DFT results

* Al2 S1 Se1 in P-6m2, +1.5% biaxial strain in the (0001) plane: HSE06@PBE calculated band gap 1.92 eV
* S1 Se1 Zn2 in Ima2: PET-MAD-S 1.6 (machine-learned potential) volume 21.1 Å³ per atom
* lead silicide (PbSi7) in Amm2: r²SCAN (remark: without LO-TO splitting) highest optical phonon frequency at Γ 493 cm-1
* hexagonal ZnS: PBE+D3(BJ) energy relative to the P3m1 phase 2.87 meV atom⁻¹